Calculated properties

CoBaSiO₆ [P312, No. 149], using the BaIrSiO₆ cell parameters by HSE12s (remark: doubtful: the run may have ended in a false, metastable or unconverged electronic or spin state) → lowest q = 0 optical phonon frequency ν_opt (minus sign if imaginary) -1580 cm-1
Sc2PbTiO6 [R3] by DFT (PBEsol) → lowest q = 0 optical phonon frequency ν_opt (minus sign if imaginary) 78.39 cm-1, mean electronic dielectric constant ε_∞ 6.198, zero-frequency electronic refractive index (directional average) 2.490, optical anisotropy Δn (n_e − n_o) -0.084
CdBeGe₂As₄ [I4̄, No. 82] by hybrid DFT (HSE06) → lowest q = 0 optical phonon frequency ν_opt (minus sign if imaginary) 72.83 cm-1
Cu₂GeS₃ [Imm2, No. 44] by DFT (PBEsol) → lowest q = 0 optical phonon frequency ν_opt (minus sign if imaginary) 68.05 cm-1
galena (PbS), uniaxial [110] strain of +1%, laterally clamped by DFT (PBEsol) → lowest q = 0 optical phonon frequency ν_opt (minus sign if imaginary) 47.80 cm-1
Ca₂Ba₂P₂O [I4/mmm, No. 139] by WC → lowest q = 0 optical phonon frequency ν_opt (minus sign if imaginary) 74.16 cm-1
intermetallic Nb₂In [I4/mmm, No. 139] by DFT (PBEsol) → lowest q = 0 optical phonon frequency ν_opt (minus sign if imaginary) 157.1 cm-1
TiAgZnIn [P4mm] by DFT (PBEsol) → lowest q = 0 optical phonon frequency ν_opt (minus sign if imaginary) 82.47 cm-1, phonon resistivity ρ_ph perpendicular to c at T = 300 K 18.91 μΩ-cm, phonon contribution to the c-axis resistivity at 300 K 24.06 μΩ-cm, electron-phonon coupling parameter 0.263, mean free path of electrons at 300 K 7.625 nm
Ca₅Se₄Te [I4/m, No. 87], -2% (001) biaxial strain by DFT (PBEsol) → lowest q = 0 optical phonon frequency ν_opt (minus sign if imaginary) 70.99 cm-1, mean electronic dielectric constant ε_∞ 6.187, zero-frequency electronic refractive index (directional average) 2.487, optical anisotropy Δn (n_e − n_o) -0.020
In2Al3As2Sb3 [R3m], -4.5% biaxial strain in the (0001) plane, other dimensions held by DFT (PBEsol) → lowest q = 0 optical phonon frequency ν_opt (minus sign if imaginary) 28.54 cm-1
Li4OBr2 [I4/mmm], +2.25% uniaxial strain along [110], other dimensions held by DFT (PBEsol) → lowest q = 0 optical phonon frequency ν_opt (minus sign if imaginary) 80.46 cm-1
chalcopyrite InCuS₂ [I4̄2d, No. 122] by DFT (r2SCAN) → lowest q = 0 optical phonon frequency ν_opt (minus sign if imaginary) 71.90 cm-1, directionally averaged lattice thermal conductivity κ_L at 300 K 9.197 W/m-K, in-plane (⊥ c) lattice thermal conductivity at 300 K 9.076 W/m-K, c-axis lattice thermal conductivity at 300 K 9.438 W/m-K, orientation-averaged phonon thermal conductivity at 300 K for isotopically pure material 9.234 W/m-K [experiment: thermal conductivity = 0.037 W/(cm K) (chalcopyrite)]
silver copper tantalum telluride Ag₂CuTaTe₄ [P4̄2m, No. 111], pressurized to 3 GPa by DFT (PBEsol) → lowest q = 0 optical phonon frequency ν_opt (minus sign if imaginary) 36.55 cm-1, mean electronic dielectric constant ε_∞ 9.803, zero-frequency electronic refractive index (directional average) 3.131
shcherbinaite (V₂O₅), +1.5% (100) biaxial strain by DFT (r2SCAN) → lowest q = 0 optical phonon frequency ν_opt (minus sign if imaginary) 69.17 cm-1, mean electronic dielectric constant ε_∞ 4.906, zero-frequency electronic refractive index (directional average) 2.215 [experiment: unstrained V2O5 (Pmmn): electronic permittivity = 4, refractive index = 2.42]
Co3Al2 [R-3m] by DFT (PBEsol) → lowest q = 0 optical phonon frequency ν_opt (minus sign if imaginary) 107.4 cm-1
intermetallic BaAuZn₂ [R3̄m, No. 166], using the BaPdZn₂ cell parameters by DFT (r2SCAN) → lowest q = 0 optical phonon frequency ν_opt (minus sign if imaginary) 33.54 cm-1
Cd₈S₃SeTe₄ [P3m1, No. 156] by DFT (r2SCAN) → lowest q = 0 optical phonon frequency ν_opt (minus sign if imaginary) 15.76 cm-1, directionally averaged lattice thermal conductivity κ_L at 300 K 3.482 W/m-K, in-plane (⊥ c) lattice thermal conductivity at 300 K 3.693 W/m-K, c-axis lattice thermal conductivity at 300 K 3.061 W/m-K, orientation-averaged phonon thermal conductivity at 300 K for isotopically pure material 3.524 W/m-K
MgGa2GeN4 [I-42m], -1% uniaxial strain along [001] by hybrid DFT (HSE06) → lowest q = 0 optical phonon frequency ν_opt (minus sign if imaginary) 211.5 cm-1
Al₅PAsSb₃ [Imm2, No. 44], pressurized to 3 GPa by DFT (r2SCAN) → lowest q = 0 optical phonon frequency ν_opt (minus sign if imaginary) 55.92 cm-1
lithium silver chloride Li₂AgCl₃ [Immm, No. 71] by hybrid DFT (HSE06) → lowest q = 0 optical phonon frequency ν_opt (minus sign if imaginary) -91.80 cm-1
gallium aluminum arsenide Ga₃AlAs₄ [Cm, No. 8] by DFT (r2SCAN) → lowest q = 0 optical phonon frequency ν_opt (minus sign if imaginary) 57.39 cm-1
Ta₂CN [P3m1, No. 156], under biaxial strain of -3% in the (0001) plane, other dimensions fixed by DFT (r2SCAN) → lowest q = 0 optical phonon frequency ν_opt (minus sign if imaginary) 73.99 cm-1
La5LuIn2N2 [I4/mmm] by DFT (PBEsol) → lowest q = 0 optical phonon frequency ν_opt (minus sign if imaginary) 31.94 cm-1
intermetallic Sc₂FeRuIn₂ [Amm2, No. 38], +3.6% strain applied along the [100] axis by MACE-MPA-0 (machine-learned potential) → lowest q = 0 optical phonon frequency ν_opt (minus sign if imaginary) 73.71 cm-1